With r2SCAN, we obtain for Sc8Ni2In [C2/m] a distance between the nearest scandium and nickel atoms of 2.50 Å and a distance between the nearest scandium and indium atoms of 3.13 Å.